r²SCAN+D3(BJ)-ATM+SOC predicts that the (001) surface of Ca4IrCu (C2/c) (10.6 Å film) has a density of states within about 0.2 eV of the Fermi level of 0.632 states/eV per atom.
DFT (PBEsol) predicts that the (001) face of rock salt GaTe (8.7 Å film) has a density of states within about 0.2 eV of the Fermi level of 0.399 states/eV per atom.
r²SCAN+D3(BJ) predicts that a 2D slab of Au2SbF8 (C2/m, No. 12) (1 layer) has a density of states within about 0.2 eV of the Fermi level of 0.053 states/eV per atom.
optB86b-vdW predicts that the (001) face of yttrium copper phosphide YCu4P2 (P42/mnm, No. 136) (7.5 Å film) has a density of states within about 0.2 eV of the Fermi level of 0.290 states/eV per atom.
r²SCAN+D3(BJ) predicts that the (111) surface of PdIn2 (Fm-3m) (11.0 Å film) (remark: doubtful) has a density of states within about 0.2 eV of the Fermi level of 0.583 states/eV per atom.
MS-B86bl gives the (110) face of ZrHfCSi (P4/mmm, No. 123) (5.0 Å film) a density of states within about 0.2 eV of the Fermi level of 0.205 states/eV per atom.
DFT (PBEsol) predicts that the (001) face of yttrium molybdenum oxide YMoO3 (Pnma, No. 62) (10.4 Å film) (remark: not the ground state; doubtful: two programs disagree under PBEsol) has a density of states within about 0.2 eV of the Fermi level of 0.264 states/eV per atom and a largest spin moment on one atom of 0.931 μB.
r²SCAN+SOC predicts that the (010) face of La-Zn-Ga-Al compound LaZn2GaAl (Imm2, No. 44) (10.5 Å film) has a density of states within about 0.2 eV of the Fermi level of 0.522 states/eV per atom.